r²SCAN, harmonic gives HoAl2 in Fd-3m (element: Al) an RMS displacement of Al along one axis at 298 K (r2SCAN) of 0.08 Å.